Task: estimate the HSE06 hybrid DFT result for SnTi2Pb3O12 [P-1, #2].
Answer: computed band gap 2.54 eV